Calculated properties

[a mean-field microkinetic model on optB88-vdW//rev-vdW-DF2 (worse than guessing on published processes)] thermal ALD of Ru on Ru(0001) from Ru(EtCp)(dmpd), then HCOOH, doses: 10 Pa for 2 s then 100 Pa for 10 s, with 5 s purges, dmpd: 2,4-dimethylpentadienyl (remark: this model missed its lab check; the model has no sink for the precursor's carbon, so any that stays limits growth; self-limited growth): net growth per cycle of ruthenium at a deposition temperature of 400 °C = 1.3 atoms/nm²